Calculated properties

compound  space group  system  functional  remark  top zone-centre optical mode [1/cm]
PtSe2  P-3m1  on the lattice of PtS2  DFT (LDA)  without LO-TO splitting  265